quartz (SiO2) (space group P3_221, No. 154), carbon-carbon pair (C_O–C_Si), charge +1, C1 symmetry, atom: the defect's C with the longer distance to its nearest O, with 1 O, 1 C and 1 Si as neighbours | r2SCAN meta-GGA | on-site force constant (stiffest axis, with all other atoms held) 47.9 eV/Å² | on-site force constant (middle axis, with all other atoms held) 39.9 eV/Å² | on-site force constant (softest axis, with all other atoms held) 9.15 eV/Å²
4H-SiC, boron-chlorine pair (B_C–Cl_C), 4H polytype, charge 0, C1 symmetry, atom: the defect's B, with 4 Si as neighbours | r2SCAN meta-GGA | on-site force constant (stiffest axis, with all other atoms held) 31.7 eV/Å² | on-site force constant (middle axis, with all other atoms held) 27.3 eV/Å² | on-site force constant (softest axis, with all other atoms held) 22.7 eV/Å²
monoclinic HfO2 (space group P21/c), Si on Hf's site next to interstitial O, charge 0, at a 4-fold site of O, C1 symmetry, atom: the defect's O, with 1 O, 1 Si and 2 Hf as neighbours | r2SCAN meta-GGA | on-site force constant (stiffest axis, with all other atoms held) 32.3 eV/Å² | on-site force constant (middle axis, with all other atoms held) 14.7 eV/Å² | on-site force constant (softest axis, with all other atoms held) 4.34 eV/Å²
diamond cubic Si (space group Fd-3m, No. 227), sulfur-nitrogen pair (S_Si–N_i), charge +1, Cs symmetry, atom: the defect's N, with 3 Si as neighbours | r2SCAN meta-GGA | on-site force constant (stiffest axis, with all other atoms held) 46.9 eV/Å² | on-site force constant (middle axis, with all other atoms held) 17.3 eV/Å² | on-site force constant (softest axis, with all other atoms held) 3.21 eV/Å²